Be(C)-H(i) in cubic diamond (C) (net spin 1 μB at charge 0 and 0 μB at charge -1) was studied in DD-r2SCAN (remark: such barriers missed their lab check, and real ones can be far lower), where its hole capture barrier from Marcus theory (initial charge state -1) equals 0.27 eV.